Calculated properties

Calculations on a vacancy of Hf next to a vacancy of O in HfZrO4 (space group Pc) (polar orthorhombic phase, Hf and Zr in alternate (001) planes, charge -3, spin 1/2, on the O site with 2 Hf and 1 Zr at a mean 2.11 Å, about C1 symmetry, nucleus: O with 2 Hf at 2.11 to 2.24 Å and 2 Zr at 2.13 to 2.28 Å, 2.28 Å from the atom with the most spin) with hybrid DFT (HSE06) yield an isotropic ¹⁷O hyperfine coupling a of -16.6 MHz, an axial ¹⁷O hyperfine coupling b (A∥ = a + 2b) of -1.60 MHz, a quadrupole coupling eQVzz/h of ¹⁷O of -1.18 MHz, a field-gradient asymmetry η of 0.19, a net spin on the atom (in its Voronoi cell) of 0.015 electrons and a net s spin on the atom (in its PAW sphere) of 0.002 electrons.
Calculations on breithauptite (NiSb) (space group P63/mmc) (r2SCAN structure) with r2SCAN + SOC + Boltzmann transport with a constant mean free path (remark: the same calculation in r2SCAN missed its lab check; the mean Hall coefficient's sign depends on the scattering that is assumed) yield an ordinary weak-field Hall coefficient at 295 K (negative if electron-like) (field along a) of 0.668 ×10⁻¹⁰ m³/C, an ordinary weak-field Hall coefficient at 295 K (negative if electron-like) (field along c) of -1.03 ×10⁻¹⁰ m³/C and an ordinary weak-field Hall coefficient at 295 K (negative if electron-like) (averaged over directions) of 0.103 ×10⁻¹⁰ m³/C.
With PBEsol ΔSCF on r2SCAN+rVV10 geometries, we obtain for a surface Ta atom (bonded to 5 N, and to Cl of the adsorbate; 0.6 Å below the adsorbate-free surface's top heavy atom) beside reacted ClF3 (split into Cl (on Ta) and 3 × F (on Ta)) on clean cubic TaN(100) in a distorted geometry (at a coverage of 0.65/nm²) (remark: its lab check passed, but had no case like this; the thin slab distorts; the surface is metastable, as it has a lower form; the slab is probably too thin, so it may be 0.4 eV off; its calibration, in a metal, may not carry over; other products may be lower) a core-level Ta 4f7/2 binding energy (from the Fermi level, calibrated to one measured line) of 23.97 eV.
With ωB97M-V//r2SCAN+rVV10, we obtain for 3-hexyne adsorbed on amorphous HfO₂ with 6.7 OH/nm² (surface cell area 1.19 nm²) (remark: not checked against measurements; one patch of a glass that a learned potential made) a molecular adsorption energy (negative if bound) of -1.04 eV.